Simulation summary

| crystal | case | method | remark | segregation energy referenced to the solute's lowest-energy site in bulk Cu (negative values favor segregation) [eV] |
|---|---|---|---|---|
| O diffusion along the coincidence interface of Cu(111) with O-terminated α-quartz SiO2(0001) | surface cell ratio 4:1, misorientation 0°, ε1 = 2.8% and ε2 = 2.8% in SiO2 | PBEsol | the same calculation in r2SCAN missed its lab check; an idealized interface | -1.29 |
| Bi migration along the coincidence-lattice interface of Cu(111) with Si-terminated 3C-SiC(111) | surface cell ratio 13:9, misorientation 13.9°, ε1 = -1.4% and ε2 = -1.4% in SiC | r²SCAN | this method missed its lab check; an idealized interface | -0.65 |
| diffusion of Ag within the plane of the Σ3 (111)/[1-10] symmetric tilt GB of FCC Cu | - | PBEsol | the same calculation in r2SCAN missed its lab check | 0.00 |
| S diffusion along the coherent interface of Cu(111) with two sheets of h-BN | surface cell ratio 1:1, misorientation 0°, ε1 = 0.7% and ε2 = 0.7% in BN | r2SCAN+rVV10 | the same calculation in r2SCAN missed its lab check; an idealized interface | -1.53 |
| N diffusion along the coincidence interface of Cu(111) with Ti(0001) | matched at 4:3 surface cells, rotated by 30°, Ti strained by -0.6% and -0.6% | r²SCAN | this method missed its lab check; an idealized interface; metastable, as the host can rebuild around the defect; the defect probably lies lower away from the interface | -3.77 |
| interphase-boundary diffusion of Ti along coincidence-matched Cu(111)/N-terminated WC-prototype TaN(0001) | surface cell ratio 4:3, misorientation 30°, ε1 = -0.6% and ε2 = -0.6% in TaN | r²SCAN | this method missed its lab check; an idealized interface; may depend on the cell's width | -3.12 |